First-principles data

A selenium-for-sulfur substitution (Se_S) (3-fold site) in stibnite (S3Sb2) (1 out of 24) was studied in MACE-MPA-0 (machine-learned potential) (remark: doubtful: it includes the strain energy of another functional's geometry), where its substitution energy equals 0.03 eV.